r²SCAN+D3(BJ) predicts that silicon at the gallium position (Si(Ga)) (site 3 of 8) in ordered GaSe₀.₆₂₅S₀.₃₇₅ (P3m1) (12.5% Si) (remark: doubtful) has a total spin magnetic moment of the cell of 0.470 μB and a maximum site-projected spin moment of 0.075 μB.